## Y2ZnSi [P4/mmm]
SevenNet-0 (machine-learned potential) results
lowest zone-center optical phonon frequency (negative if imaginary): 74.24 cm^-1

## AgAlGeS4 [I-4]
vdW-DF-C09 results
calculated lowest direct band-gap energy E_dir: 2.261 eV

## Ta3WB3 [R3m], at 12 GPa
r²SCAN results
(V − V_0)/V_0: -4.347 %

## TaMnNi6 [P4/mmm]
HSE06 results
DOS near E_F (about ±0.2 eV): 0.266 states/eV per atom
spin polarization near the Fermi level: -52.05 %
largest local spin magnetic moment μ_spin: 4.112 μ_B

## LaCoIn4 [Cmcm]
SevenNet-l3i5 (machine-learned potential) results
lowest zone-center optical phonon frequency (negative if imaginary): 42.73 cm^-1

## ScRhNiSn [I-4m2], fixed ScRhPtSn cell
BEEF-vdW results
magnetization M: 0.0 μB/atom

## U2NBiTe2 [P-4m2]
PBEsol results
ΔE_f: 0.1 eV per atom

## MnPt2 [Pnma]
PBEsol results
ΔE_f: -0.3 eV per atom

## MnIr2Al4 [R-3m]
SOGGA results
V/N: 15 Å³ per atom

## Al3B3N5As [Cm]
r2SCAN+D3(BJ) results
volumetric mass density: 2.884 g/cm^3
⟨d_NN⟩: 1.606 Å
unit-cell parameter a: 15.03 Å
b-axis lattice constant: 2.869 Å
unit-cell edge length c: 8.099 Å
conventional unit cell angle β: 121.5 °

## MoTe2, sheet, +0.8% biaxial strain in its plane
r²SCAN results
⟨d_NN⟩: 2.743 Å
distance between the outermost atomic planes: 4.082 Å
minimum first-shell distance around Te: 2.698 Å
maximum distance from Te to its first-shell neighbors: 2.849 Å

## TaCoNiGa [P42/mmc]
HSE12s results
DOS near E_F (about ±0.4 eV): 0.190 states/eV per atom
spin polarization near the Fermi level: 30.43 %
largest local spin magnetic moment μ_spin: 1.744 μ_B